Calculations on Ag at an interstitial site in 3C-CSi (F-43m) with DD-RSH-CAM + a hydrogenic model with r2SCAN's band mass (remark: a lower state may be missing; less sure for a partly filled d or f shell; this method missed its lab check) yield a (0/+) donor level above the valence band of 2.40 eV and a (0/+) donor level below the conduction band of 0.04 eV.
With r2SCAN with semicore states, we obtain for a Zn atom (bonded to 4 O at 1.89 to 2.04 Å) in amorphous InGaZnO4 (cooled at 3 K/ps) (defect-free, quenched sample 4) (remark: such values missed their lab check; a learned potential made the glass) a C_Q (e²qQ/h) of ⁶⁷Zn of 19.4 MHz.
With HSE06 ΔSCF on r2SCAN+rVV10 geometries, we obtain for an O atom (in ClHHfO; bonded to H and Hf) of the adsorbed product of the step (O)2HfCl2* + H2O → (O)2HfCl(OH)* + HCl (earlier: HfCl4 binds at O-H and loses Cl as HCl, then the grafted group loses Cl as HCl to another O-H) on a-SiO2 with OH coverage of 4.1 nm⁻² (θ = 0.69 nm⁻²) (remark: its lab check passed, but had no case like this; one small patch, and a learned potential made the glass; the surface is metastable, as it has a lower form; the product may have lower forms) an O 1s core-electron binding energy (CEBE) from the adsorbate-free substrate's vacuum level on a scale anchored to one measured line of 537.92 eV and an EB(O 1s) − EB(substrate O 1s) of -0.25 eV.
Calculations on the reaction Mo(NH3)Cl* → Mo(NH3)* + Cl* on Mo/N-terminated β-Mo2N(001) with r2SCAN+rVV10//rev-vdW-DF2 (remark: the same calculation in rev-vdW-DF2 missed its lab check; the top lies below the separated reactants or products) yield an energy barrier for the surface reaction from the adsorbed initial state of 0.27 eV.
With r2SCAN ΔSCF on r2SCAN+rVV10 geometries, we obtain for a surface Mo atom (bonded to 10 Mo, and to 3 C of the adsorbate; 0.2 Å above the adsorbate-free surface's top heavy atom) beside intact adsorbed hexafluorobutadiene on clean (110) surface of molybdenum (θ = 0.89 nm⁻²) (remark: its lab check passed, but had no case like this; at best metastable, as a reacted form is lower) an EB(Mo 3d5/2) (EF = 0, calibrated to one experimental line) of 227.85 eV, an EB(Mo 3d5/2) − EB(substrate Mo 3d5/2) of -0.05 eV, a Mo 3d5/2 core-level shift excluding final-state screening, relative to the same line of the substrate of -0.07 eV and a final-state (screening) contribution to the Mo 3d5/2 binding energy shift from the substrate line of 0.02 eV.
Calculations on Al(CH3)3* → Al(CH3)2* + CH3* on Al-terminated Al3Ta(110) with optB88-vdW//rev-vdW-DF2 (remark: this method puts whole depositions too far uphill) yield a ΔEr (each adsorbed species calculated separately) of 0.12 eV.
With PBEsol ΔSCF on r2SCAN+rVV10 geometries, we obtain for a surface F atom (bonded to 2 In; 0.5 Å below the surface's top heavy atom; one of 9 alike) of fluorinated bixbyite In2O3(111) surface (10.1 F/nm²) (remark: its lab check passed, but had no case like this; one of several forms of this termination) a F 1s core ionization energy (vacuum-level reference, calibrated using one measured peak) of 690.23 eV.
With r2SCAN+rVV10, we obtain for the reaction [C4H9S]* + Hf(MeCp)2Me2 → Me* + [C4H9S]Hf(MeCp)2Me (Hf(MeCp)2Me2 = dimethylbis(methylcyclopentadienyl)hafnium) at a full inhibitor layer of butanethiol (bound by BuSH + OH* → C4H9S* + H2O; 3.3 per nm²) on amorphous HfO2 with 6.7×10¹⁴ OH/cm² (surface cell area 1.19 nm²) (remark: not checked against measurements; one patch of a glass that a learned potential made; the separated products may be too high) a ΔE_rxn (separated reactants → separated products) of 0.41 eV.